We ran PBEsol on ZnSnCSe (I212121) and found that its DOS within ~0.4 eV of E_F is 0.063 states/eV per atom. When Cu2HgGeTe3S (Cm, No. 8) is calculated with r2SCAN, the mean atomic volume is 26.3 Å^3/atom. When Cd3Zn5S5Se3 (P1, No. 1) is calculated with rev-vdW-DF2, the calculated maximum gap around the Fermi energy is 1.003 eV and the calculated occupied-unoccupied gap is 1.003 eV. We ran PBEsol on a 2D sheet of CdHgTe2 and found that its E_vac − E_VBM is 5.45 eV. When Au2GeBi2 (P-1, No. 2) is calculated with r2SCAN, the DOS within ~0.2 eV of E_F is 0.392 states/eV per atom. We ran HSE06 on a (110)-oriented surface of calcium nitride hydride (Fd-3m, No. 227) (slab thickness = 8.8 Å) and found that its EA is 1.19 eV. We ran PBEsol on a (10-11)-oriented surface of Fe3GaAl (R-3m, No. 166) (slab thickness = 16.7 Å) and found that its DOS within ~0.2 eV of E_F is 0.755 states/eV per atom, its spin polarization near the Fermi level is -30.35 % and its maximum spin magnetic moment on a single atom is 2.192 Bohr magnetons. When the neutral Hf vacancy (VHf) in MnHfAs2 (P-3m1, No. 164) (32-site supercell, all Δμ = 0 relative to the elemental phases) is calculated with r2SCAN, the formation enthalpy is 2.45 eV. We ran HISS on CdHgZn3Te5 (R3m, No. 160) and found that its calculated E_g is 1.48 eV. When the (110) surface of RhSn2 (Fm-3m) (11.2 Å film) is calculated with r2SCAN, the specific surface energy is 0.95 J m-2. In experiments on undoped Ca2SnO4 (Pbam), the band gap is 5.05 eV. We ran B1WC on Na on the Ca site (NaCa) in calcium orthostannate (Pbam, No. 55) (1-in-8 replacement) and found that its calculated maximum gap around the Fermi energy is 3.480 eV, its total spin magnetic moment of the cell is 1 Bohr magnetons and its maximum spin magnetic moment on a single atom is 0.236 Bohr magnetons. When Ga on the Ge site (GaGe) in HfCoGe (P4/nmm, No. 129) (1-in-8 replacement) is calculated with SCAN (remark: doubtful: it includes the strain energy of another functional's geometry), the ΔE_sub is 0.54 eV.